First-principles data

* Cs2SrTa6Cl18 (R-3): r2SCAN+rVV10 field gradient Vzz (Cs) 2.82 ×10²¹ V/m², field gradient's asymmetry (Cs) 0.00, quadrupole coupling size (Cs) 0.234 MHz, highest NQR line (Cs) 0.050 MHz, field gradient Vzz (Sr) -0.85 ×10²¹ V/m², field gradient's asymmetry (Sr) 0.00
* Y3GaTe6 (Cmc21): r2SCAN+rVV10 field gradient Vzz (Ga) 2.77 ×10²¹ V/m², field gradient's asymmetry (Ga) 0.52, quadrupole coupling size (Ga) 11.5 MHz, highest NQR line (Ga) 5.98 MHz
* intermetallic Ca3Zn2Ga4 (C2/m): DFT (r2SCAN) field gradient Vzz (Zn) 6.10 ×10²¹ V/m², field gradient's asymmetry (Zn) 0.22, quadrupole coupling size (Zn) 18.0 MHz, highest NQR line (Zn) 5.35 MHz
* PtB (P-1): DFT (r2SCAN) field gradient Vzz (B) 0.84 ×10²¹ V/m², field gradient's asymmetry (B) 0.76, quadrupole coupling size (B) 0.828 MHz, highest NQR line (B) 0.452 MHz
* CsC4O2N2H3S (C2/m): DFT (r2SCAN) field gradient Vzz (S) 21.6 ×10²¹ V/m², field gradient's asymmetry (S) 0.59, quadrupole coupling size (S) 36.3 MHz, highest NQR line (S) 19.2 MHz
* Ir3Se2Te4 (C2/m): DFT (r2SCAN) field gradient Vzz (Se) 12.5 ×10²¹ V/m², field gradient's asymmetry (Se) 0.49
* BaPd2Ge2 (I4/mmm): DFT (r2SCAN) field gradient Vzz (Ba) -6.86 ×10²¹ V/m², field gradient's asymmetry (Ba) 0.00, quadrupole coupling size (Ba) 39.1 MHz, highest NQR line (Ba) 19.6 MHz, field gradient Vzz (Pd) 3.74 ×10²¹ V/m², field gradient's asymmetry (Pd) 0.00
* Na2MoReO6 (P21/c): r2SCAN+U field gradient Vzz (Na) -0.57 ×10²¹ V/m², field gradient's asymmetry (Na) 0.87, quadrupole coupling size (Na) 1.43 MHz, highest NQR line (Na) 0.799 MHz, field gradient Vzz (Mo) 0.59 ×10²¹ V/m², field gradient's asymmetry (Mo) 0.47
* Ca2ScRh5B2 (P4/mbm): DFT (r2SCAN) field gradient Vzz (Ca) 4.59 ×10²¹ V/m², field gradient's asymmetry (Ca) 0.22, quadrupole coupling size (Ca) 4.53 MHz, highest NQR line (Ca) 0.966 MHz, field gradient Vzz (Sc) -0.96 ×10²¹ V/m², field gradient's asymmetry (Sc) 0.00
* ytterbium iridium germanide YbIrGe (Pnma): DFT (r2SCAN) field gradient Vzz (Ge) 5.38 ×10²¹ V/m², field gradient's asymmetry (Ge) 0.23, quadrupole coupling size (Ge) 25.5 MHz, highest NQR line (Ge) 4.23 MHz
* Sc6PSe2S3 (C2/m): DFT (r2SCAN) field gradient Vzz (P) -0.28 ×10²¹ V/m², field gradient's asymmetry (P) 0.35, field gradient Vzz (Se) 0.69 ×10²¹ V/m², field gradient's asymmetry (Se) 0.25
* YVB4 (P6/mmm): DFT (r2SCAN) field gradient Vzz (Y) -2.43 ×10²¹ V/m², field gradient's asymmetry (Y) 0.00, field gradient Vzz (V) -0.96 ×10²¹ V/m², field gradient's asymmetry (V) 0.00, quadrupole coupling size (V) 1.21 MHz, highest NQR line (V) 0.259 MHz
* lithium strontium silver antimonide Li2SrAg2Sb2 (R-3m): DFT (r2SCAN) field gradient Vzz (Li) 0.00 ×10²¹ V/m², field gradient Vzz (Sr) 0.12 ×10²¹ V/m², field gradient's asymmetry (Sr) 0.00, quadrupole coupling size (Sr) 0.898 MHz, highest NQR line (Sr) 0.150 MHz, field gradient Vzz (Ag) 13.8 ×10²¹ V/m²
* barium scandium molybdenum oxide Ba3Sc2MoO9 (P-3m1): DFT (r2SCAN) field gradient Vzz (Sc) 0.28 ×10²¹ V/m², field gradient's asymmetry (Sc) 0.00, quadrupole coupling size (Sc) 1.50 MHz, highest NQR line (Sc) 0.321 MHz, field gradient Vzz (Mo) 1.04 ×10²¹ V/m², field gradient's asymmetry (Mo) 0.00
* thorium plutonium bromide ThPuBr5 (P2_1/m): r2SCAN+rVV10 field gradient Vzz (Th) -15.9 ×10²¹ V/m², field gradient's asymmetry (Th) 0.88, quadrupole coupling size (Th) 1196 MHz, highest NQR line (Th) 322 MHz
* BaSrSiO4 (P212121): DFT (r2SCAN) field gradient Vzz (Ba) -6.88 ×10²¹ V/m², field gradient's asymmetry (Ba) 0.84, quadrupole coupling size (Ba) 39.2 MHz, highest NQR line (Ba) 21.8 MHz, field gradient Vzz (Sr) 4.85 ×10²¹ V/m², field gradient's asymmetry (Sr) 0.40
* intermetallic SrRu2Al10 (Cmcm): DFT (r2SCAN) field gradient Vzz (Sr) -0.45 ×10²¹ V/m², field gradient's asymmetry (Sr) 0.03, quadrupole coupling size (Sr) 3.32 MHz, highest NQR line (Sr) 0.553 MHz, field gradient Vzz (Ru) 3.57 ×10²¹ V/m², field gradient's asymmetry (Ru) 0.67
* C10H9Cl2NO3 (P-1): r2SCAN+rVV10 field gradient Vzz (N) -2.19 ×10²¹ V/m², field gradient's asymmetry (N) 0.33, quadrupole coupling size (N) 1.08 MHz, highest NQR line (N) 0.902 MHz
* HfNbMn (Imma): DFT (r2SCAN) field gradient Vzz (Hf) -4.56 ×10²¹ V/m², field gradient's asymmetry (Hf) 0.76, quadrupole coupling size (Hf) 372 MHz, highest NQR line (Hf) 74.8 MHz, field gradient Vzz (Nb) 7.59 ×10²¹ V/m², field gradient's asymmetry (Nb) 0.48
* AgO6SbSr2 (P2_1/c): DFT (r2SCAN) field gradient Vzz (Ag) -2.74 ×10²¹ V/m², field gradient's asymmetry (Ag) 0.17, field gradient Vzz (Sr) -6.57 ×10²¹ V/m², field gradient's asymmetry (Sr) 0.82, quadrupole coupling size (Sr) 48.5 MHz, highest NQR line (Sr) 7.62 MHz
* hafnium iron phosphide HfFeP (P-62m): DFT (r2SCAN) field gradient Vzz (Hf) 7.68 ×10²¹ V/m², field gradient's asymmetry (Hf) 0.67, quadrupole coupling size (Hf) 626 MHz, highest NQR line (Hf) 128 MHz, field gradient Vzz (Fe) -1.68 ×10²¹ V/m², field gradient's asymmetry (Fe) 0.45
* MoRh5In4 (P4/mmm): DFT (r2SCAN) field gradient Vzz (Mo) 4.44 ×10²¹ V/m², field gradient's asymmetry (Mo) 0.00, quadrupole coupling size (Mo) 2.36 MHz, highest NQR line (Mo) 0.709 MHz
* lanthanum nickel silicide La2NiSi (Amm2): DFT (r2SCAN) field gradient Vzz (Ni) 5.48 ×10²¹ V/m², field gradient's asymmetry (Ni) 0.86, quadrupole coupling size (Ni) 21.4 MHz, highest NQR line (Ni) 12.0 MHz, field gradient Vzz (Si) -0.86 ×10²¹ V/m², field gradient's asymmetry (Si) 0.17
* intermetallic AuZn (P2_13): DFT (r2SCAN) field gradient Vzz (Zn) -2.55 ×10²¹ V/m², field gradient's asymmetry (Zn) 0.00, quadrupole coupling size (Zn) 7.52 MHz, highest NQR line (Zn) 2.26 MHz